{"compound": "O3SiZn", "space_group": "#12", "method": "PBEsol", "theoretical max. energy gap near EF [eV]": 2.694, "theoretical HOMO-LUMO gap [eV]": 2.694}
{"compound": "TiAlO3", "space_group": "R-3", "system": "Sn substituting for Ti, 1 in 8", "method": "PBE", "substitution energy E_sub [eV]": 4.87}
{"compound": "BrClCu", "space_group": "#8", "method": "PBE+D3(BJ)", "V/N [Å³/atom]": 22.9}
{"compound": "ordered Ba0.5Sr0.5GeO3", "space_group": "#123", "method": "PBEsol", "remark": "doubtful", "DOS within ~0.4 eV of EF [states/eV per atom]": 0.029}
{"compound": "2H-Te2W", "space_group": "#194", "system": "freestanding sheet, 4 monolayers", "method": "PBE+SOC", "CBM effective mass [m₀]": 0.42}
{"compound": "Al8Te4SeS3", "system": "sheet", "method": "HSE06@PBE", "theoretical band-gap energy [eV]": 1.93}
{"compound": "Sc2InN3", "space_group": "I4/mmm", "system": "(110) surface, 4.5 Å film", "method": "PBE", "specific surface energy [J m⁻²]": 1.02}
{"compound": "ordered In0.5Ga0.5Te0.75Se0.25", "system": "freestanding sheet", "method": "LDA", "remark": "doubtful: it includes the strain energy of another functional's geometry", "enthalpy of formation [eV atom⁻¹]": -0.28}
{"compound": "CuTh2", "space_group": "#140", "method": "LDA", "theoretical band-gap energy [eV]": 0.00, "experiment": "band gap 0 eV (a metal, no gap)"}
{"compound": "CoNi3", "space_group": "#139", "system": "(100) facet, film 6.9 angstroms in thickness", "method": "PBEsol", "magnetization M [μ_B/atom]": 0.94}
{"compound": "MoSeTe", "space_group": "R3m", "system": "sheet, 2 layers", "method": "LDA", "theoretical lowest direct bandgap [eV]": 0.766}
{"compound": "rock-salt AlAs", "space_group": "Fm-3m", "system": "(001) surface, 7.9 Å film", "method": "PBE+D3(BJ)", "remark": "doubtful: it includes the strain energy of another functional's geometry", "specific surface energy [J m⁻²]": 0.83}
{"compound": "ordered W0.5Mo0.5O3", "space_group": "#6", "system": "freestanding sheet, 1 layer thick", "method": "vdW-DF-C09", "theoretical band-gap energy [eV]": 0.96}
{"compound": "S2Se5Sn7", "space_group": "#12", "system": "(100) facet, film 8.4 angstroms in thickness", "method": "PBE", "work function Φ [eV]": 4.54}
{"compound": "Al3N8V3", "space_group": "#174", "system": "neutral Al antisite on the vanadium site (Al_V), pure-element reservoirs, 28-atom supercell", "method": "PBEsol", "remark": "doubtful: a reported test of magnetic order or of stability may not show what is said of it", "ΔEf [eV]": 0.49}
{"compound": "Sn2GeSi", "space_group": "P-4m2", "system": "Sb substituting for Ge, 25% Sb", "method": "r2SCAN", "a [angstrom]": 4.337, "c [angstrom]": 6.163, "mean dopant-site bond length (CN = 4) [angstrom]": 2.850, "volumetric strain based on volume per atom [%]": 3.768}